DFT results

cubic Al (space group Fm-3m, no. 225), B step edge (close-packed, triangular microfacet) on the (111) face, unreconstructed, monatomic step, from vicinal (553), terrace width 10.7 Å; GGA-PBEsol; step relaxation energy per period (unrelaxed minus relaxed): 38 meV; additional missing neighbours per period along the step compared with the terraces (within 3.41 Å): 2; unit cell length along the step edge: 2.84 Å; step height h: 2.32 Å
ruthenium thermal ALD on a Ru(10-15) substrate with [Ru(C<sub>6</sub>H<sub>6</sub>)(chd)] as precursor and O<sub>2</sub> and H<sub>2</sub> as first and second co-reactants, doses: 10 Pa for 2 s then 100 Pa for 10 s then 100 Pa for 10 s, with 5 s purges, chd: 1,3-cyclohexadiene; a mean-field microkinetic model on RPBE//rev-vdW-DF2 (worse than guessing on published processes) (remark: this model missed its lab check; every site acts as a step edge in the model; the precursor already loosens a ligand as it lands; the model has no sink for the precursor's carbon, so any that stays limits growth; no sign that the precursor is stable; the window has gaps; near this end, growth that counts as self-limited may still rise with the dose; near this end, etching may be this functional's error); upper bound of the ALD temperature window, 50–400 °C scan: 250 °C